Calculated properties

Crystal & Space group & Case & Theory & Electronic DOS in a window of about ±0.4 eV centered on the Fermi energy [states/eV per atom] \\
\hline
NbHfCN & R3m & neutral nitrogen vacancy (V_N), 28-atom host supercell & LDA & 0.353 \\